Computed values

harmonic transition-state theory on RPBE//rev-vdW-DF2 gives the reaction SiH3Cl* → SiH2Cl* + H* on Si-terminated C54-TiSi2(111) precovered with 3.7 N(CH3)2 per nm² (1.36 nm² cell) (remark: an adsorbed state may be short-lived; it may split as it lands; no saddle, as the path falls straight to the products; the reactant is unbound in this method, so this means little) a log10 of the forward rate constant in s⁻¹ (200 °C) of 2.4, a log10 of the forward rate constant in s⁻¹ (300 °C) of 3.8 and a log10 of the forward rate constant in s⁻¹ (400 °C) of 4.8.